{"compound": "CaSnTe2", "space_group": "P4/mmm", "method": "vdW-DF-cx", "remark": "doubtful: the differences between the cells may be largely numerical noise or rounding", "elastic constant C44 [GPa]": 8.86}
{"compound": "AlCo6Mn5", "space_group": "Cmmm", "method": "GGA-PBEsol", "lattice constant a [Å]": 3.970, "lattice constant b [Å]": 11.91, "lattice constant c [Å]": 5.626, "density [g/cm³]": 8.178, "mean distance to the nearest neighbour [Å]": 2.416}